Crystal  Space group  Case  Functional  Remark  Result
the reaction CHCCH2O* → CHCCHO* + H* on Co(0001)  -  -  rev-vdW-DF2  this method missed its lab check  transition-state energy relative to the adsorbed reactant 0.59 eV
4H-silicon carbide  -  phosphorus-aluminum pair (P_C–Al_Si), 4H polytype, charge 0, on the C site with 4 Si at 1.89 Å and the Si site with 4 C at 1.88 to 1.89 Å, atom: C with 3 Si at 1.85 Å and 1 Al at 1.94 Å, 1.9 Å from the defect  HSE06 ΔSCF on r2SCAN geometries  such values missed their lab check  C 1s core-level shift relative to the same site in the perfect crystal -0.68 eV; C 1s binding energy minus its site-averaged value in the defect-free lattice -0.70 eV
Si2N2O  Cmc21  Ni on Si's site, charge -2, spin 1, about C1 symmetry, nucleus: Si with 1 O at 1.65 Å and 3 N at 1.65 to 1.75 Å, 3.04 Å from the atom with the most spin  DFT-HSE06  the isotropic part lacks core polarization  ²⁹Si HFC A_xx (principal value of smallest magnitude) 1.26 MHz; middle principal silicon-29 HFC value by magnitude 1.90 MHz; largest-magnitude principal value of the ²⁹Si hyperfine tensor 2.83 MHz
N vacancy plus S close to the interface between Si3N4 and a polar face of GaN  -  1.4 Å into the GaN from interface 1, the Ga face, (0001), of GaN against Si3N4  DFT-r2SCAN  one site in one model; shallow levels aren't counted  stable charge state across the GaN band gap 1 e
MgZn3Se4  P-43m  interstitial Mo, an ordered alloy  DFT-HSE06  a lower state may be missing; less sure for a partly filled d or f shell; the host's gap may be too narrow; this method missed its lab check  (+3/+2) defect level above the top of the valence band 0.68 eV; (+3/+2) defect level below the bottom of the conduction band 1.95 eV; (+2/+1) defect level above the top of the valence band 1.53 eV; (+2/+1) defect level below the bottom of the conduction band 1.11 eV; (+1/0) defect level above the top of the valence band 2.34 eV; (+1/0) defect level below the bottom of the conduction band 0.30 eV
gaseous Ni(CO)2  -  name: dicarbonylnickel  B2GP-PLYP-D3(BJ)//ωB97X-D3(BJ)  this method's mean absolute error is over its lab check's limit; the double hybrid and the other functionals disagree; spin-contaminated  adiabatic electron affinity (EA_a) -1.30 eV
(0001) surface of hexagonal La2O3, initially bare, after adsorbing 0.8 HCl per square nanometre  -  1.20 nm² cell  HSE06//r2SCAN+rVV10  -  ΔE_vac vs. the unmodified surface (referenced to the potential deep in the slab) 0.43 eV
(-111)-oriented monoclinic ZrO2 after surface hydroxylation (4.5 × 10¹⁴ OH/cm² in bridging sites)  -  C atom (bonded to O, and to Zr of the surface) of intact adsorbed CO, coverage 0.75 per nm²  r2SCAN ΔSCF on r2SCAN+rVV10 geometries  its lab check passed, but had no case like this; less sure, as electrons probably drifted into a level that the hole pulls down  C 1s binding energy (referenced to the vacuum level of the adsorbate-free surface, calibrated to one measured line) 293.19 eV
beta-gallium oxide  C2/m, No. 12  phosphorus atom occupying an oxygen lattice site (P_O), on the O site with 3 Ga neighbours at a mean 1.91 Å, net spin 0 μB at charge +3 and 1 μB at charge +2, in a metastable form at charge +3  DD-r2SCAN  it has rearranged away from the named sites; one charge is never the lowest (negative U)  (+3/+2) defect level above the top of the valence band 3.46 eV; (+3/+2) defect level below the bottom of the conduction band 2.08 eV
the gas-phase protolysis Ir(acac)(cod) + (CH3)2NNH2 → Ir(CH3N(CH3)NH)(cod) + Hacac  -  Hacac: acetylacetone (enol), acac: acetylacetonate, cod: 1,5-cyclooctadiene  PBE0-D3(BJ)//ωB97X-D3(BJ)  the same calculation in ωB97M-V missed its lab check on transition metals' reaction enthalpies  enthalpy change from reactants to products at 298 K 92.2 kJ/mol
bare MgO(100) slab  -  one impact of a neutral 25 eV Ar atom, incident along the normal, aimed at a point 0.1 Å from the middle of the widest gap between the top atoms, on a line that passes 1.40 Å from O at the top and 1.45 Å from Mg at the top, slab at 0 K, at the moment of the greatest force on the projectile  r2SCAN molecular dynamics  one trajectory, not a mean  force acting on the projectile 22.7 eV/Å; d(projectile–nearest Mg) 1.82 Å; projectile depth below the topmost host atom (negative if above) -0.93 Å
amorphous In-Ga-Zn oxide (In:Ga:Zn = 5:1:3)  -  Zn atom (bonded to 5 O; 3.31 Å from the defect) at an O vacancy (charge +2; the missing O was bonded to 1 In, 1 Ga and 1 Zn; nearest metals Ga at 1.8 Å, Zn at 2.1 Å, In at 2.4 Å, Zn at 3.3 Å and In at 3.4 Å)  DFT-r2SCAN  such values missed their lab check; a learned potential made the glass; the sign means little, as η is near 1  ⁶⁷Zn C_Q -22.7 MHz; electric field gradient asymmetry parameter 0.92
aqueous-phase B–O bond scission by H2O in the B(OH)2–OSi(OH)3 cluster model of borosilicate glass  -  1 further explicit water, in pure water, associative path  r2SCAN-D4/SMD//B3LYP-D4  this method missed its lab check  Δ‡G at 25 °C (greatest increase from the reactants or any preceding local minimum) 70.7 kJ/mol; log₁₀(k_TST/s⁻¹) per bond (pure H₂O, 25 °C) 0.4
hexagonal ZrB2 (zirconium diboride)  P6/mmm, No. 191  (10-11) slab, AlB2-type structure, 17.4 Å slab, relaxed in the 1×1 cell, cut between atomic planes 1.45 Å apart, with B outermost on both sides, for the Zr atom 0.21 Å below the outermost atom  DFT-r2SCAN  -  outward relaxation relative to the bulk-terminated position 0.01 Å; in-plane displacement from the bulk position 0.03 Å; net Bader charge 1.66 e; d_min(Zr-B) 2.464 Å
interstitial O in amorphous InGaZnO4  -  at a site where it rests at charge 0 as a peroxide ion, with O bonded to In at 2.22 Å, and O bonded to Ga at 1.92 Å, Ga at 2.08 Å, In at 2.39 Å, Fermi level at the conduction band minimum, against ½O2  HSE06 (relaxed in HSE06)  a learned potential made the glass; not checked against measurements, and a related check on crystals missed; one site in one model; a lower form exists; includes a lasting rearrangement of the glass  charged-state formation energy (q = -2) -1.11 eV
Ir(acac)(CO)2 adsorbed on Ir(111) precovered with 23.0 B per nm²  -  1.61 nm² cell, acac: acetylacetonate  rev-vdW-DF2  the layer has a lower arrangement that the search missed; the search may have missed a lower arrangement of the layer  max. Ir-C bond length (adsorbate) 2.21 Å
ligand redistribution GeH2(CH3)2(g) + Al(CH3)3(g) → GeH(CH3)3(g) + AlH(CH3)2(g)  -  -  r2SCAN-D4//ωB97X-D3(BJ)  not checked against measurements  activation enthalpy ΔH‡ at 298 K for the singlet pathway from isolated reactants 80.7 kJ/mol
dissociation of adsorbed CH3CH2CH3 into CH3CH2CH2* and H* on Al-terminated Ni2Al3(10-11)  -  -  harmonic transition-state theory on rev-vdW-DF2  this method missed its lab check on barriers  log₁₀ of the forward rate constant k_f (s⁻¹) at 200 °C 1.6; log₁₀ of the forward rate constant k_f (s⁻¹) at 300 °C 3.4; log₁₀ of the forward rate constant k_f (s⁻¹) at 400 °C 4.6; log10 of the reverse rate constant in s⁻¹ at 300 °C, per site at unit coverages -0.3; base-10 logarithm of the reactive sticking coefficient at 300 °C -8.9
4-atom bismuth cluster supported on monolayer PtSe2 in the 1T phase  -  unreacted with the surface  r2SCAN+rVV10  this method missed its lab check  energy difference between heaped or upright and flat-lying structures (former minus latter) -1.36 eV
F-43m AlP host with cadmium incorporated at 3.12% of the aluminum lattice positions (7.6×10²⁰ cm⁻³)  -  periodic array of neutral dopants, at the undoped r2SCAN lattice, no spin-orbit coupling  TASK on r2SCAN geometries  not checked against measurements  VBM shift upon doping, with host-core alignment 0.176 eV; spectral weight P_Km(k) of the valence band edge state 76 %; proportion of the VBM wavefunction residing on Cd 6.6 %; ΔE_CBM (doped minus undoped, host cores aligned) 0.063 eV; remaining spectral weight at the bottom of the conduction band 98 %; projection of the CBM state onto Cd 1.5 %
gaseous InCl3  -  name: indium trichloride  binary-encounter-Bethe (BEB) theory on Hartree-Fock orbitals with an ωB97M-V threshold  not checked against measurements  total electron-impact ionization cross section at 12 eV 0.0175 Å²
a shorted capacitor of polar (Pca21) Hf0.5Zr0.5O2 (001) between N-ended TiN(111) electrodes  -  8 cation planes thick, ordered alloy, rock-salt TiN strained to fit the film, abrupt single-domain model, polarization counted from cubic fluorite, with 1/2 O removed for each outermost cation at its top interface, polarized toward the top interface  r2SCAN+rVV10  not checked against measurements; an electrode reconstructed  zero-field surface-normal polarization of the local structure at mid-thickness (cubic fluorite taken as P = 0) 59.8 μC/cm²; electric displacement D at the film center 60.2 μC/cm²; out-of-plane strain ε_33 at the film's midplane (reference: bulk at the same in-plane lattice) -0.6 %
the aqueous equilibrium [Mo(H2O)6]³⁺ + C2H4NO2⁻ ⇌ [Mo(C2H4NO2)(H2O)4]²⁺ + 2 H2O  -  ligand, in any protonation state: glycinate  PBE0-D3(BJ)/SMD//B3LYP-D4 with 12 explicit outer waters  the same calculation in ωB97M-V/SMD missed its lab check; the method's mean absolute error on like measurements is 3.3 log units  common logarithm of the equilibrium binding constant at 25 °C 10.4
V2AlC  P63/mmc  Mn on V's site  optB86b-vdW on r2SCAN geometries  not checked against measurements  solution energy of Mn relative to bulk Mn and bulk V 0.95 eV
[Ce(CH3O3S)(H2O)8]2+ (solvent: water)  -  tricapped trigonal prismatic, doublet, ligand bound by 1 sulfuryl O; ligand, in any protonation state: methanesulfonate  ωB97M-V/SMD//B3LYP-D4 with no outer waters  -  partial charge on Ce from IAO population analysis 1.47 e; intrinsic atomic orbital charge on the methanesulfonate ligand -0.70 e; ⟨q_IAO⟩ of the H₂O ligands 0.15 e; most positive IAO partial charge among the hydrogen atoms 0.428 e; electron spin population at the cerium centre 1.01
initially clean Mo(110) with 7.2 Cl atoms added per nm²  -  recoil ejection of MoCl from the surface, kick along the outward normal to the group MoCl as a whole with ligands that it shared with its neighbours, which has 10 Mo-Mo, 1 Mo-Cl and 2 Cl-Mo bonds to the surface and whose Mo lies 1.90 Å below the highest atom, 0.84 nm² cell at 0 K, one trajectory after a recoil of 10.42 eV  r2SCAN molecular dynamics  -  potential energy change at 148.44 fs 8.06 eV; potential energy change at 197.56 fs 8.12 eV; potential energy change at 255.61 fs 8.41 eV
α-cristobalite SiO2(101) with 4.9 single silanols per nm²  -  band of the bend of OH bonded to Si (mixed with the Si-O stretch of OH bonded to Si; motion of the slab's own bonds; the 3rd highest in wavenumber of 3 such; one mode per cell) at the reacting site after the step O-H* + Mo(NtBu)2(NMe2)2 → O-Mo(NtBu)2(NMe2)* + HNMe2, 1.6 nm² cell  r2SCAN+rVV10  such values missed their lab check in r2SCAN+rVV10; the product may have lower forms  band position (harmonic approximation) 877 1/cm
HfO2  -  recoiling O atom, monoclinic baddeleyite structure, axes a < b < c, β = 99°, bonded to 3 Hf, 192-atom cell at 0 K, kicked about 3° off [-100], 59° from pointing at a bonded neighbour, on a line that passes 1.0 Å from the Hf atom 3.4 Å ahead  r2SCAN molecular dynamics  -  highest kinetic energy reached by any atom except the primary knock-on atom after a recoil of 35.7 eV 5.0 eV
intermediate species in Ta–O bond rupture via HBr attack on TaO(OH)2-OTaO(OH)2 (a molecular model of Ta2O5) in aqueous medium  -  3 further explicit waters, etchant at 1 mol/L, its parts already together, a path on which the metal first binds the new group; at this point: with the bond whole and a new group other than water on the metal  B3LYP-D4/C-PCM  -  bond angle between the newly attached and departing groups 89 °
adsorbed Mo(CO)6 on tetragonal MoSi2(112) (Si termination, 4.8 I/nm² preadsorbed)  -  1.65 nm² cell  RPBE//rev-vdW-DF2  the same calculation in rev-vdW-DF2 missed its lab check on clean surfaces  adsorption energy E_ads (negative = bound) 0.67 eV
N diffusion along the Σ5(310)[001] symmetric tilt GB in bcc Ta  -  -  RPBE  the same calculation in r2SCAN missed its lab check  nitrogen interstitial migration energy in the [001] direction 1.20 eV; nitrogen interstitial migration energy in the [1-30] direction 1.20 eV
the gas-phase protolysis Ti(CH3O)2I2 + CH3OH → Ti(CH3O)3I + HI  -  -  CCSD(T)//ωB97X-D3(BJ)  the same calculation in ωB97M-V missed its lab check on transition metals' reaction enthalpies  enthalpy change from reactants to products at 298 K 7.6 kJ/mol